Compound & Symmetry & Case & Functional & Real part of the refractive index at 589 nm (provided the direct gap exceeds the photon energy) & Optical birefringence at λ = 589 nm (provided ħω is below the direct bandgap) \\
\hline
Ruddlesden-Popper SrLa2Al2O7 & I4/mmm & gap: HSE06, wavelength: 589, thickness: 500 & r2SCAN with independent particles and HSE06's gap, at 589 nm & 1.98 & 0.026 \\
Be3Ga7AlI16 & P1 & gap: HSE06, wavelength: 589, thickness: 500 & r2SCAN+rVV10 with independent particles and HSE06's gap, at 589 nm & 2.49 & 0.053 \\
In2MgO2Cl4 & #12 & gap: HSE06, wavelength: 589, thickness: 500 & r2SCAN with independent particles and HSE06's gap, at 589 nm & 1.85 & 0.059 \\
GaAsO4 & #113 & gap: HSE06, wavelength: 589, thickness: 500 & r2SCAN+rVV10 with independent particles and HSE06's gap, at 589 nm & 2.02 & 0.055 \\
Bi2LaO4I & #123 & gap: HSE06, wavelength: 589, thickness: 500 & r2SCAN+D4 with independent particles and HSE06's gap, at 589 nm & 2.60 & 0.220 \\
CdI2O6 & #15 & gap: HSE06, wavelength: 589, thickness: 500 & r2SCAN+rVV10 with independent particles and HSE06's gap, at 589 nm & 2.19 & 0.240 \\
rhombohedral CsGeCl3 & - & gap: HSE06, wavelength: 589, thickness: 500 & r2SCAN+rVV10 with independent particles and HSE06's gap, at 589 nm & 2.17 & 0.057 \\
behierite (TaBO4) & - & gap: HSE06, wavelength: 589, thickness: 500 & r2SCAN with independent particles and HSE06's gap, at 589 nm & 2.13 & 0.059 \\